Calculated properties

AgCuIn2Te2S2 [Fmm2] / GGA-PBEsol / enthalpy of mixing ΔH_mix from the I-42m end members AgCuIn2S4 and AgCuIn2Te4: 39.17 meV per atom